At the LAK on r²SCAN geometries level, a Zn atom (bonded to 4 O; 3.04 Å from the defect) at an O vacancy holding one H (charge -1; as H on metal; the missing O was bonded to 2 In and 1 Ga; nearest metals Ga at 2.0 Å, In at 2.6 Å, In at 2.9 Å, Ga at 2.9 Å and Zn at 3.3 Å) in low-density amorphous InGaZnO$_{4}$ (5.53 g/cm³) (remark: such values missed their lab check; a learned potential made the glass; metals trap two of the electrons, and in HSE06 such forms are almost never as stable as charge +1) shows a ⁶⁷Zn C_Q of 21.7 MHz. At the HSE06 ΔSCF on r²SCAN+rVV10 geometries level, a Ta atom (in C10H31N5Ta; bonded to 5 N, and to O of the surface) of reacted Ta(NMe2)5 (turned into C10H31N5Ta (with H from the slab, on O)) on α-cristobalite SiO$_{2}$(101) slab with single (Q3) silanols at a coverage of 4.9 nm⁻² (adsorbate coverage of 0.61 per nm²) (remark: its lab check passed, but had no case like this; its calibration, in a metal, may not carry over; other products may be lower; less sure for a transition metal in a compound) shows a Ta 4f7/2 core ionization energy (relative to the vacuum level of the surface with no adsorbate, calibrated using one experimental peak) of 30.43 eV.